DFT results

W4SSe7 (space group Cm), sheet, 2 layers; rev-vdW-DF2; conduction-band effective mass: 0.64 m_0